Relaxed structures from a DFT study of these cases:
- C on O's site with added H near the interface of amorphous Al2O3 on amorphous InGaZnO4
- C on O's site near the interface of amorphous Al2O3 on amorphous InGaZnO4

They can include metastable forms and reference structures, such as a clean host or a free molecule. Learned potentials proposed many of the starting structures, and made any amorphous part.

A periodic cell (Al52CGa20HIn20O157Zn20, charge +3), relaxed in r2SCAN:
271
Lattice="11 0 0 0 11 0 0 0 25.6374" pbc="T T T"
O 7.565 9.483 0.213
O 0.275 9.907 0.231
Ga 8.309 3.734 0.304
In 2.584 3.929 0.521
Zn 6.979 0.257 0.73
Zn 3.575 0.519 0.7
O 5.694 7.183 0.667
In 9.398 9.085 1.03
Ga 5.696 5.294 1.073
O 8.981 5.305 1.087
In 3.58 7.5 1.106
O 5.847 3.229 1.177
In 10.948 6.133 1.167
O 1.394 7.712 1.155
O 3.843 5.366 1.368
O 9.081 2.644 1.619
Zn 10.979 2.889 1.631
O 0.41 0.963 1.745
O 3.099 2.166 1.699
O 3.292 9.868 1.721
Zn 1.419 9.632 1.845
O 0.925 4.458 2.19
O 5.791 0.293 2.395
O 8.719 10.631 2.423
O 9.57 7.543 2.521
Ga 5.723 2.129 2.571
O 6.377 5.573 2.875
Zn 8.403 5.812 2.911
Ga 10.292 0.337 3.041
O 4.266 7.705 3.125
Ga 2.811 2.012 3.483
Zn 8.796 2.913 3.494
O 0.295 9.732 3.468
In 4.187 9.893 3.607
O 0.956 6.709 3.722
O 7.093 2.146 3.836
O 4.553 2.72 3.916
Zn 4.925 4.733 3.921
Ga 1.27 4.874 3.979
Ga 10.632 7.979 3.965
In 7.303 10.932 4.1
Zn 2.782 7.131 4.217
O 9.321 4.577 4.257
In 5.978 7.345 4.339
O 1.607 3.015 4.395
O 2.875 0.448 4.467
O 10.043 1.483 4.466
O 3.153 5.214 4.578
O 5.949 9.419 4.558
O 7.866 6.931 5.048
Zn 1.433 10.127 5.017
O 2.848 8.833 5.114
Ga 5.759 2.485 5.461
O 6.133 4.309 5.543
O 8.651 10.052 5.475
Zn 0.074 2.94 5.643
O 10.588 8.149 5.77
O 0.797 4.884 5.921
O 6.62 0.963 5.962
In 8.249 5.028 5.955
O 4.993 6.842 6.186
In 2.756 4.034 6.331
In 9.68 0.545 6.422
O 4.179 2.395 6.594
In 8.608 8.248 6.607
Zn 2.817 0.902 6.671
Zn 0.253 6.537 6.711
O 0.688 10.742 6.695
In 3.673 8.209 6.954
O 9.727 2.613 7.056
O 1.531 2.488 7.166
O 4.141 10.377 7.199
Zn 5.649 5.385 7.324
O 9.371 6.317 7.39
O 1.652 7.659 7.575
In 6.33 10.786 7.592
O 7.399 4.449 7.821
Ga 0.715 9.237 7.805
O 7.005 8.813 7.871
O 8.388 0.434 8.13
O 3.927 4.476 8.099
In 8.055 2.567 8.499
Ga 4.336 2.6 8.555
O 10.026 9.076 8.614
O 6.03 1.858 8.676
In 0.267 3.045 8.728
Zn 8.551 5.526 9.01
Ga 3.765 10.28 9.041
O 3.268 1.151 9.108
O 4.031 8.343 9.063
O 1.838 9.847 9.202
O 5.737 6.087 9.316
O 9.498 3.856 9.614
In 6.137 8.097 9.628
O 10.846 1.301 9.822
Ga 4.227 5.203 9.838
O 5.552 10.333 9.844
In 9.323 10.917 9.932
Zn 1.574 0.533 10.062
O 1.686 3.97 10.085
Ga 9.898 7.945 10.119
Zn 2.276 8.033 10.126
O 8.278 7.019 10.254
O 0.479 7.091 10.416
Zn 6.126 1.227 10.524
O 4.389 3.425 10.484
O 8.049 1.533 10.576
O 3.162 6.264 10.941
Ga 2.748 2.978 11.276
O 9.691 9.399 11.301
In 0.996 5.423 11.515
In 9.377 2.808 11.563
O 2.962 9.34 11.603
O 2.134 1.334 11.71
Zn 4.678 10.155 11.788
Zn 7.667 6.228 12.031
O 5.671 8.42 12.053
O 5.252 0.947 12.189
Ga 4.37 7.005 12.224
O 0.075 3.661 12.281
O 5.715 5.753 12.326
O 8.203 4.402 12.399
O 10.029 1.065 12.792
Ga 0.874 1.121 13.023
O 2.918 3.826 13.013
Zn 5.175 4.16 13.047
Ga 9.79 8.933 13.098
O 8.257 7.793 13.191
Ga 2.276 9.091 13.297
O 0.525 8.246 13.371
O 3.237 7.406 13.53
O 0.707 5.606 13.592
Ga 6.169 1.237 13.695
Ga 6.658 8.549 13.737
H 3.639 2.033 13.76
C 3.724 3.11 13.912
O 1.519 10.69 13.943
O 7.677 2.24 14.004
Al 0.275 3.96 14.089
Al 8.087 4.003 14.083
O 6.555 10.358 14.2
O 0.958 2.342 14.342
Al 0.69 6.984 14.617
O 9.534 9.895 14.621
In 9.346 0.987 14.823
O 9.632 3.807 14.899
O 7.489 5.473 14.946
O 3.21 9.275 15.076
O 5.822 7.649 15.201
O 3.444 3.369 15.287
Al 3.67 7.547 15.347
O 5.458 1.336 15.446
O 4.177 5.768 15.373
O 10.236 7.2 15.569
O 1.997 6.813 15.742
Al 2.036 10.436 15.678
Al 5.86 5.761 15.761
O 1.002 4.2 15.889
Al 6.357 10.882 15.917
Al 2.588 5.098 15.962
Al 8.676 6.463 16.004
Al 1.232 2.39 16.104
Al 9.886 8.946 16.102
O 2.338 1.057 16.275
O 8.007 0.258 16.378
Al 4.771 2.686 16.365
O 8.238 8.197 16.382
O 0.526 9.674 16.377
O 10.498 1.859 16.486
O 5.841 4.078 16.569
Al 9.682 3.48 16.75
O 5.58 9.679 16.857
Al 6.57 8.17 16.975
O 8.936 5.116 17.148
O 8.039 2.804 17.296
O 6.678 6.335 17.332
O 3.989 7.661 17.29
Al 7.26 4.379 17.609
O 2.775 10.191 17.649
O 2.629 5.144 17.761
Al 7.961 1.16 17.896
O 4.318 2.042 17.91
Al 4.204 9.287 17.881
O 1.549 2.581 18.022
Al 2.682 1.074 18.14
Al 1.031 9.589 18.094
Al 2.773 6.829 18.305
O 10.338 3.498 18.482
O 1.433 7.942 18.539
O 10.23 9.094 18.544
O 6.476 0.527 18.603
Al 1.252 4.309 18.622
O 6.795 8.449 18.743
O 0.926 0.219 18.841
Al 10.93 1.795 18.762
O 0.185 5.729 18.82
O 9.375 0.84 18.866
Al 9.516 5.039 19.222
Al 7.262 6.756 19.202
O 7.49 4.759 19.32
O 9.009 6.811 19.307
Al 10.761 7.422 19.254
Al 5.15 1.532 19.47
O 4.577 9.331 19.642
Al 9.514 10.268 19.685
O 3.406 0.894 19.843
Al 6.4 9.928 19.821
O 3.488 6.709 19.924
O 1.932 4.233 20.324
O 6.031 2.802 20.449
O 5.976 6.377 20.371
O 0.509 1.916 20.489
O 8.016 10.162 20.514
Al 1.008 0.182 20.759
Al 6.166 4.614 20.819
Al 4.862 7.745 20.758
O 2.119 9.765 20.846
O 5.605 0.353 20.864
O 9.822 4.695 20.939
O 0.161 7.458 20.979
Al 3.806 10.492 20.952
Al 2.986 5.473 21.071
O 10.486 10.342 21.101
Al 1.352 3.02 21.502
O 6.221 8.778 21.457
O 4.405 4.56 21.648
Al 6.623 1.654 21.837
Al 0.091 5.785 21.837
Al 1.7 8.167 21.78
O 3.631 8.21 22.018
O 1.859 6.269 22.166
Al 7.61 9.612 22.157
O 8.291 2.336 22.253
O 7.219 4.852 22.307
Al 8.903 4.192 22.396
O 2.726 2.443 22.509
O 1.033 0.447 22.562
O 0.482 3.993 22.65
O 3.905 10.935 22.761
Al 4.163 3.37 22.944
Al 10.631 10.226 22.899
O 7.002 0.1 23.014
O 9.081 9.069 23.002
O 5.632 2.401 23.138
O 9.797 5.938 23.082
Al 2.503 0.843 23.331
O 0.791 8.835 23.278
O 5.04 6.417 23.616
Al 6.6 5.748 23.719
Al 4.156 7.887 23.654
Al 9.288 7.451 23.775
Al 5.374 10.819 23.77
Al 8.728 1.72 23.877
O 10.021 0.529 24.194
O 9.346 3.535 24.206
O 7.591 7.157 24.21
Al 0.13 3.935 24.344
O 5.369 9.109 24.25
O 4.067 3.461 24.71
O 2.85 8.053 24.801
O 2.177 0.519 24.991
Al 5.731 2.637 25.032
Al 1.059 8.381 25.021
O 6.707 4.598 25.104
O 7.523 1.955 25.188
O 1.017 5.151 25.233
O 10.282 7.651 25.237
Al 6.559 8.211 25.211
O 5.221 0.801 25.258
O 0.623 2.575 25.355
Al 0.464 0.74 25.504

A periodic cell (Al52CGa20HIn20O157Zn20, charge +4, net moment 1 μB), relaxed in r2SCAN:
271
Lattice="11 0 0 0 11 0 0 0 25.6374" pbc="T T T"
Ga 8.251 3.734 0.094
O 7.554 9.467 0.213
O 0.263 9.914 0.225
In 2.584 3.967 0.489
O 5.688 7.195 0.643
Zn 3.503 0.565 0.695
Zn 6.85 0.157 0.778
In 9.395 9.106 1.019
O 8.974 5.218 1.147
Ga 5.681 5.312 1.064
In 3.586 7.532 1.095
O 1.411 7.737 1.143
O 5.804 3.24 1.157
In 10.989 6.162 1.196
O 3.832 5.394 1.349
Zn 0.069 2.906 1.618
O 9.108 3.02 1.629
O 0.248 0.988 1.693
O 3.002 2.204 1.692
O 3.277 9.912 1.716
Zn 1.413 9.647 1.826
O 0.911 4.506 2.214
O 5.748 0.312 2.433
O 8.683 10.653 2.409
O 9.595 7.528 2.502
Ga 5.758 2.158 2.567
O 6.373 5.597 2.855
Zn 8.384 5.867 2.995
Ga 10.264 0.313 3.068
O 4.259 7.751 3.113
Ga 2.823 2.062 3.495
O 0.302 9.745 3.459
Zn 8.836 2.945 3.569
In 4.179 9.935 3.594
O 0.998 6.749 3.724
O 7.144 2.147 3.793
O 4.575 2.74 3.893
Zn 4.934 4.761 3.929
Ga 1.3 4.911 3.999
Ga 10.65 7.984 3.961
In 7.288 10.946 4.119
O 9.332 4.628 4.28
Zn 2.821 7.163 4.274
In 5.971 7.382 4.319
O 10.052 1.514 4.447
O 1.597 3.054 4.38
O 2.861 0.482 4.463
O 3.17 5.239 4.586
O 5.922 9.449 4.587
O 7.885 6.97 4.977
Zn 1.436 10.132 5.02
O 2.882 8.879 5.151
O 8.72 10.079 5.401
Ga 5.754 2.516 5.463
O 6.148 4.332 5.514
Zn 0.123 2.967 5.663
O 10.618 8.179 5.763
O 6.591 0.974 5.936
O 0.824 4.935 5.945
In 8.223 5.075 5.959
O 5.001 6.893 6.164
In 9.689 0.568 6.418
In 2.778 4.128 6.405
Zn 2.803 0.954 6.625
O 4.18 2.42 6.572
In 8.611 8.3 6.57
Zn 0.237 6.575 6.719
O 0.709 10.779 6.699
O 9.747 2.626 7.032
In 3.82 8.363 6.962
O 1.558 2.501 7.148
O 4.048 10.505 7.349
Zn 5.613 5.454 7.371
O 9.348 6.376 7.369
O 1.697 7.724 7.6
In 6.291 10.88 7.641
O 7.396 4.473 7.8
O 6.976 8.875 7.773
Ga 0.743 9.327 7.843
O 8.383 0.455 8.097
O 3.97 4.557 8.086
In 8.068 2.596 8.477
Ga 4.424 2.743 8.483
O 6.061 1.911 8.632
O 10.046 9.108 8.595
In 0.25 2.986 8.714
Zn 8.536 5.558 8.994
O 4.097 8.385 9.105
Ga 3.789 10.326 9.24
O 5.854 6.175 9.269
O 1.883 9.793 9.316
O 3.311 1.323 9.353
O 9.487 3.868 9.58
Zn 2.21 7.614 9.552
In 6.255 8.206 9.616
O 10.82 1.216 9.74
O 5.632 10.436 9.79
In 9.239 10.923 9.931
O 1.679 3.833 10.037
Ga 9.923 7.946 10.08
Zn 1.413 0.345 10.236
O 8.269 7.101 10.194
Ga 4.63 5.278 10.28
O 0.42 6.94 10.269
O 4.522 3.433 10.402
Zn 6.082 1.319 10.541
O 8.03 1.567 10.55
Ga 2.883 2.624 10.782
O 3.094 6.341 10.821
O 9.758 9.405 11.276
In 1.074 5.333 11.423
In 9.246 2.915 11.563
O 2.025 1.325 11.739
O 3.337 9.39 11.824
Zn 7.464 6.29 11.889
Ga 4.177 7.618 11.853
O 5.878 8.486 11.915
O 5.394 5.907 11.984
O 5.258 1.182 12.235
O 10.902 3.833 12.269
O 8.05 4.519 12.318
Zn 5.048 10.315 12.367
O 9.953 1.239 12.861
O 3.292 3.77 12.858
Ga 0.796 1.229 13.099
Ga 9.78 8.886 13.056
O 8.273 7.71 13.167
O 0.571 8.209 13.303
Ga 2.239 9.179 13.308
Zn 4.141 5.462 13.403
O 3.393 7.322 13.493
C 3.833 2.888 13.586
O 1.077 5.527 13.581
H 3.212 2.011 13.797
Ga 5.698 2.13 13.755
Ga 6.683 8.421 13.762
O 7.473 2.471 14.021
Al 8.025 4.151 14.015
O 1.411 10.732 13.957
Al 0.217 4.035 14.054
O 6.251 10.171 14.063
O 1.108 2.545 14.277
O 9.497 9.912 14.529
Al 0.752 6.934 14.551
In 9.174 1.059 14.819
O 9.579 3.945 14.786
O 7.383 5.525 14.95
O 3.102 9.245 15.033
O 5.755 7.608 15.234
O 4.159 5.682 15.341
O 10.223 7.156 15.401
Al 3.678 7.559 15.368
O 5.291 1.418 15.466
O 2.017 6.797 15.729
Al 1.94 10.411 15.706
Al 6.16 10.903 15.675
O 3.119 3.392 15.793
Al 5.832 5.754 15.9
Al 8.672 6.435 15.945
O 0.729 4.278 16.034
Al 9.873 8.909 15.951
Al 1.39 2.496 16.071
Al 2.458 5.054 16.093
O 7.811 0.256 16.23
O 2.253 0.994 16.309
O 10.524 1.897 16.326
O 8.253 8.178 16.317
O 0.461 9.601 16.385
Al 4.595 2.731 16.498
Al 9.839 3.568 16.656
O 5.786 4.077 16.68
O 5.542 9.717 16.804
Al 6.595 8.24 16.96
O 8.909 5.115 17.105
O 8.098 2.755 17.194
O 3.967 7.652 17.288
O 6.655 6.403 17.373
Al 7.311 4.263 17.6
O 2.724 10.123 17.654
Al 7.893 1.118 17.793
O 2.557 5.193 17.854
Al 4.203 9.296 17.875
O 4.251 1.957 18.003
O 1.516 2.573 18.045
Al 0.969 9.545 18.119
Al 2.609 1.022 18.176
Al 2.764 6.857 18.365
O 10.297 3.485 18.477
O 1.391 7.905 18.565
O 10.217 9.065 18.629
O 6.466 0.522 18.659
O 9.341 0.788 18.743
Al 10.888 1.788 18.725
Al 1.192 4.295 18.664
O 6.826 8.512 18.724
O 0.894 0.206 18.83
O 0.124 5.703 18.886
Al 7.24 6.776 19.148
O 7.485 4.696 19.303
Al 9.47 5.001 19.267
O 8.967 6.779 19.338
Al 10.71 7.399 19.291
Al 5.087 1.471 19.516
O 4.586 9.319 19.641
Al 9.483 10.28 19.677
Al 6.402 9.96 19.822
O 3.348 0.797 19.915
O 3.499 6.723 19.969
O 5.985 6.377 20.34
O 5.962 2.802 20.441
O 1.914 4.233 20.352
O 0.466 1.913 20.476
O 8.002 10.203 20.546
Al 0.985 0.185 20.742
Al 6.159 4.616 20.775
Al 4.883 7.741 20.766
O 2.028 9.713 20.83
O 5.609 0.34 20.939
O 9.79 4.643 20.98
O 0.12 7.431 21.01
Al 3.73 10.36 21.006
Al 2.979 5.464 21.086
O 10.445 10.379 21.101
Al 1.323 3.003 21.499
O 6.236 8.767 21.474
O 4.405 4.56 21.659
Al 6.579 1.696 21.77
Al 0.087 5.758 21.849
Al 1.652 8.147 21.771
O 3.645 8.335 21.987
O 1.877 6.298 22.177
Al 7.625 9.589 22.155
O 8.234 2.297 22.256
O 7.187 4.825 22.289
Al 8.855 4.123 22.406
O 2.71 2.426 22.493
O 1.014 0.436 22.557
O 0.52 4.013 22.659
O 3.873 10.922 22.793
Al 4.148 3.34 22.916
Al 10.623 10.209 22.875
O 9.082 9.053 23.003
O 7.104 0.108 23.115
O 5.594 2.317 23.146
O 9.836 5.959 23.1
Al 2.474 0.846 23.329
O 0.769 8.823 23.283
O 5.044 6.504 23.548
Al 4.153 7.968 23.625
Al 6.576 5.774 23.664
Al 8.465 1.371 23.782
Al 9.305 7.447 23.774
Al 5.367 10.87 23.755
O 9.951 0.466 24.169
O 9.307 3.646 24.17
O 7.602 7.142 24.206
O 5.389 9.157 24.235
Al 0.081 3.971 24.328
O 4.053 3.459 24.685
O 2.858 8.098 24.791
O 2.12 0.553 24.99
Al 5.681 2.619 25.041
Al 1.06 8.393 25.015
O 6.66 4.63 25.071
O 7.508 1.955 25.2
O 1 5.155 25.249
Al 6.554 8.207 25.173
O 5.197 0.797 25.286
O 0.538 2.585 25.324
O 10.265 7.639 25.271
Al 0.386 0.755 25.458

A periodic cell (Al52CGa20HIn20O157Zn20, charge -1), relaxed in r2SCAN:
271
Lattice="11 0 0 0 11 0 0 0 25.6374" pbc="T T T"
O 7.6 9.492 0.239
Ga 8.311 3.74 0.323
O 0.297 9.929 0.263
In 2.588 3.947 0.505
Zn 6.915 0.25 0.651
Zn 3.587 0.531 0.679
O 5.739 7.198 0.685
Ga 5.715 5.304 1.09
O 8.993 5.314 1.097
In 3.599 7.514 1.087
O 1.408 7.72 1.134
In 9.431 9.095 1.093
O 5.872 3.22 1.187
In 10.969 6.143 1.167
O 3.859 5.388 1.318
O 3.103 2.197 1.631
O 9.084 2.645 1.62
O 3.377 9.792 1.578
Zn 10.987 2.884 1.663
O 0.425 0.967 1.772
Zn 1.505 9.642 1.851
O 0.943 4.46 2.18
O 5.789 0.283 2.285
O 9.685 7.514 2.543
Ga 5.833 2.09 2.58
O 8.854 10.55 2.561
O 6.419 5.535 2.876
Zn 8.476 5.778 2.963
O 4.344 7.689 3.091
Ga 10.43 0.284 3.153
Ga 2.873 2 3.426
Zn 8.88 2.813 3.536
O 0.457 9.697 3.509
In 4.353 9.871 3.459
O 1.127 6.694 3.701
O 7.182 2.023 3.843
O 4.622 2.653 3.895
Zn 5.014 4.67 3.986
Ga 1.362 4.843 3.972
Ga 10.797 7.94 3.97
O 2.956 0.325 4.12
O 9.358 4.51 4.249
O 1.646 2.964 4.344
Zn 2.949 7.087 4.308
In 6.092 7.317 4.287
In 7.502 10.911 4.261
O 6.126 9.383 4.404
O 10.108 1.429 4.546
O 3.224 5.139 4.573
O 7.965 6.866 5.032
Zn 1.678 10.147 5.024
O 3.041 8.812 5.141
Ga 5.71 2.375 5.526
O 6.18 4.183 5.536
Zn 0.119 2.868 5.644
O 8.84 10.088 5.663
O 10.694 8.063 5.761
O 0.841 4.851 5.875
O 6.59 0.864 6.003
In 8.315 4.944 5.974
O 5.044 6.778 6.06
In 2.777 4.003 6.383
O 4.122 2.3 6.591
Zn 0.31 6.477 6.739
In 8.727 8.205 6.665
O 0.926 10.687 6.725
In 9.866 0.489 6.783
In 3.929 8.247 6.967
Zn 2.736 0.86 7.105
O 9.701 2.614 7.056
O 1.484 2.492 7.171
Zn 5.655 5.336 7.289
O 9.435 6.213 7.386
O 4.166 10.34 7.356
O 1.796 7.588 7.592
In 6.381 10.772 7.736
O 7.425 4.38 7.786
O 6.997 8.739 7.772
Ga 0.846 9.193 7.847
O 3.982 4.481 8.057
O 8.412 0.369 8.339
O 10.13 8.874 8.45
In 8.032 2.522 8.549
Ga 4.361 2.65 8.565
O 6.017 1.837 8.664
In 0.197 3.049 8.767
Zn 8.516 5.479 9.016
O 3.291 1.107 9.098
O 5.888 6.095 9.127
O 4.17 8.253 9.085
O 10.921 0.998 9.213
O 1.92 9.693 9.343
Ga 3.855 10.142 9.272
Zn 2.191 7.561 9.601
O 9.422 3.804 9.672
In 6.296 8.096 9.659
O 5.682 10.325 9.839
Zn 1.583 0.503 9.997
O 1.597 3.908 10.015
Ga 9.941 7.894 10.044
Ga 4.577 5.27 10.102
O 8.276 7.039 10.18
In 9.385 0.157 10.337
O 4.439 3.394 10.377
O 0.422 6.896 10.379
Zn 6.028 1.23 10.577
O 7.935 1.667 10.608
O 3.111 6.322 10.751
Ga 2.78 3.008 11.172
O 9.704 9.32 11.224
O 2.114 1.37 11.603
In 1.13 5.324 11.649
In 9.091 2.958 11.761
O 5.406 5.853 11.793
O 3.417 9.298 11.779
Zn 7.492 6.308 11.941
Ga 4.212 7.408 11.956
O 5.911 8.358 11.994
O 10.131 0.936 12.259
O 5.242 1.093 12.277
O 10.927 3.63 12.324
Zn 5.074 10.207 12.426
O 8.096 4.619 12.498
O 2.743 4.139 12.617
Ga 0.85 1.177 12.9
Ga 9.778 8.934 13.037
Zn 4.561 4.583 13.071
O 8.331 7.733 13.192
Ga 2.297 9.066 13.273
O 0.511 8.275 13.396
O 3.231 7.327 13.486
O 7.896 2.126 13.616
Ga 5.948 2.025 13.685
O 0.437 5.627 13.656
Ga 6.717 8.323 13.84
O 1.529 10.725 13.813
Al 10.975 3.982 14.113
Al 7.708 4.082 14.148
O 6.345 10.084 14.08
O 0.58 2.251 14.364
C 5.713 3.776 14.369
O 9.527 10.039 14.488
H 3.102 3.343 14.663
Al 0.531 7.012 14.663
In 9.339 1.145 14.777
O 9.368 3.736 14.938
O 7.518 5.635 15.12
O 3.089 9.227 15.076
O 5.684 7.504 15.217
Al 3.61 7.489 15.325
O 5.376 1.28 15.38
Al 5.708 5.414 15.5
O 3.969 5.729 15.488
O 3.042 3.34 15.639
Al 1.917 10.443 15.572
O 1.864 6.848 15.75
O 10.119 7.318 15.662
Al 6.287 10.84 15.672
O 0.711 4.232 15.918
Al 9.758 9.075 15.991
Al 1.21 2.452 16.098
Al 2.378 5.122 16.055
O 7.913 0.348 16.239
O 2.178 1.016 16.232
Al 4.856 2.848 16.182
Al 8.546 6.586 16.212
O 8.09 8.403 16.284
O 0.416 9.74 16.344
O 10.466 1.905 16.621
Al 9.683 3.58 16.763
O 5.532 9.722 16.793
O 5.666 4.275 16.994
Al 6.443 8.163 16.951
O 7.992 2.916 17.304
O 9.009 5.199 17.278
O 3.953 7.705 17.317
O 6.913 6.465 17.466
Al 7.245 4.525 17.681
O 2.72 10.236 17.667
Al 7.899 1.225 17.781
O 4.339 2.038 17.762
O 2.456 5.217 17.823
Al 4.167 9.358 17.837
Al 2.72 1.143 18.023
O 1.553 2.617 18.009
Al 0.964 9.64 18.05
Al 2.722 6.89 18.318
O 10.354 3.561 18.541
O 6.477 0.58 18.609
O 1.39 8.011 18.558
O 10.19 9.14 18.586
Al 10.884 1.813 18.653
Al 1.159 4.322 18.699
O 6.741 8.564 18.741
O 9.289 0.892 18.816
O 0.826 0.227 18.85
O 0.163 5.795 18.977
Al 7.271 6.901 19.229
Al 9.48 5.108 19.256
Al 10.736 7.505 19.311
Al 5.136 1.625 19.357
O 7.532 4.808 19.417
O 9 6.909 19.432
O 4.542 9.409 19.63
Al 9.483 10.354 19.664
O 3.396 0.985 19.77
Al 6.378 10.042 19.77
O 3.462 6.76 19.928
O 0.479 1.961 20.449
O 5.997 2.87 20.42
O 1.932 4.247 20.361
O 5.969 6.458 20.376
O 7.988 10.216 20.51
Al 0.959 0.234 20.721
Al 4.837 7.824 20.726
O 5.572 0.434 20.844
Al 6.19 4.686 20.786
O 2.113 9.847 20.875
Al 3.789 10.607 20.885
O 9.814 4.737 20.979
O 0.153 7.55 21.04
Al 2.975 5.511 21.069
O 10.435 10.412 21.11
Al 1.329 3.022 21.5
O 6.178 8.843 21.482
O 4.406 4.625 21.655
Al 6.596 1.716 21.782
Al 0.081 5.83 21.832
Al 1.704 8.226 21.794
O 3.612 8.215 22.023
Al 7.598 9.649 22.131
O 8.274 2.369 22.24
O 1.841 6.294 22.17
O 7.213 4.891 22.319
Al 8.89 4.214 22.402
O 0.998 0.524 22.547
O 2.731 2.467 22.5
O 0.474 3.989 22.665
O 3.888 10.963 22.73
Al 4.165 3.408 22.919
Al 10.616 10.274 22.89
O 7.002 0.139 23
O 9.062 9.101 22.997
O 5.638 2.449 23.116
O 9.816 5.974 23.114
Al 2.485 0.866 23.31
O 0.793 8.908 23.298
Al 4.164 7.915 23.646
Al 6.602 5.772 23.734
O 5.047 6.449 23.668
Al 5.364 10.839 23.714
Al 9.292 7.492 23.779
Al 8.699 1.725 23.858
O 10.001 0.544 24.203
O 9.326 3.55 24.207
O 7.6 7.18 24.216
Al 0.113 3.938 24.348
O 5.377 9.141 24.262
O 4.076 3.496 24.69
O 2.846 8.061 24.776
O 2.166 0.541 24.973
Al 5.728 2.664 25.018
Al 1.063 8.416 25.027
O 6.712 4.611 25.112
O 5.202 0.83 25.192
O 7.511 1.962 25.177
O 1.014 5.154 25.225
O 10.281 7.69 25.245
Al 6.575 8.236 25.218
O 0.592 2.581 25.368
Al 0.461 0.753 25.526
